DFT results

crystal & case & method & remark & result \\
\hline
α-cristobalite SiO2(101) with 4.9 Si-H per nm² & reaction Ru(PhEt)(Et-chd) → Ru(PhEt)* + Et-chd (with further changes of bonds; Ru(PhEt)(Et-chd) = (1-ethyl-1,4-cyclohexadiene)(ethylbenzene)ruthenium), 1.63 nm² cell & r²SCAN+rVV10 & not checked against measurements; other bonds change too & ΔE, separated reactants → separated products 1.05 eV \\
amorphous HfO2 with 6.7 OH per nm² & reaction O-H* + ZrCp(NMe2)3 → O-Zr(C5H5)(NMe2)2* + HNMe2 (ZrCp(NMe2)3 = (cyclopentadienyl)tris(dimethylamido)zirconium) at a full inhibitor layer of butanethiol (bound by BuSH + OH* → C4H9S* + H2O; 3.3 per nm²), less one molecule per cell,, 1.19 nm² cell & ωB97M-V//r²SCAN+rVV10 & not checked against measurements; one patch of a glass that a learned potential made & reaction energy from the separated reactants to the adsorbed products -1.69 eV \\
clean W(110) & reaction [C2H5O]* + MoO2Cl2 → Cl* + [C2H5O]MoO2Cl* at a full inhibitor layer of ethanol (bound by EtOH → C2H5O* + ½ H2; 6.7 per nm²), less one molecule per cell,, 1.48 nm² cell, gas at 10 Pa & transition-state theory on rev-vdW-DF2//r²SCAN+rVV10 & not checked against measurements; from a constrained structure, not a true saddle; the adsorbed precursor is ionized, so this holds only at about one per cell; the reference layer relaxed to a lower form; the top may be a constrained point on the way into the layer; with estimated vibrations & log10 of the rate constant from the adsorbed state in s⁻¹ at 400 °C 7.7 \\
TiN(100) (clean surface) & tris(methylcyclopentadienyl)yttrium adsorbed, 1.16 nm² cell, gas at 10 Pa & transition-state theory on rev-vdW-DF2//r²SCAN+rVV10 & not checked against measurements & log10 θ$_{eq}$ of the intact molecule at 250 °C, neglecting reactions -5.9 \\